{"compound": "NiMoO4·H2O", "space_group": "No. 15", "method": "r2SCAN+U", "E_form [eV/atom]": -1.5}
{"compound": "C2H8MnN10", "space_group": "No. 4", "method": "r2SCAN+rVV10", "E_form [eV/atom]": 0.0}
{"compound": "CrRh3Ir12", "space_group": "P4/mmm", "method": "r2SCAN meta-GGA", "E_form [eV/atom]": -0.1}
{"compound": "LaPdAu2", "space_group": "No. 63", "method": "r2SCAN meta-GGA", "E_form [eV/atom]": -0.8}
{"compound": "C6H7AgN2O2S", "space_group": "No. 14", "method": "r2SCAN+rVV10", "E_form [eV/atom]": -0.2}
{"compound": "FrHgAmSe3", "space_group": "Cmcm", "method": "r2SCAN+rVV10", "E_form [eV/atom]": -1.3}
{"compound": "Rb2Mg5As4", "space_group": "No. 63", "method": "r2SCAN+rVV10", "E_form [eV/atom]": -0.8}
{"compound": "Pd5CuAl2", "space_group": "No. 55", "method": "r2SCAN meta-GGA", "E_form [eV/atom]": -0.6}